Task: estimate the r²SCAN result for NiY (Cmcm, no. 63).
Answer: cell parameter a 3.850 Å, cell parameter along the b axis 10.39 Å, lattice parameter c 4.027 Å, crystal density 6.087 g/cm3 and mean nearest-neighbour (NN) spacing 2.672 Å

Q: What does HSE06 give for SrLaO4 (Cm) (+2.25% biaxial strain in the (100) plane) (remark: without LO-TO splitting)?
A: The top zone-centre optical mode is 1210 cm⁻¹.

Q: What does HSE06 give for In4As3Sb (R3m, no. 160)?
A: The calculated energy band gap is 0.00 eV.

Task: estimate the PET-OMat-S (machine-learned potential) result for BiMg4 (P-3m1, no. 164) (remark: without LO-TO splitting).
Answer: top zone-centre optical mode 284 cm⁻¹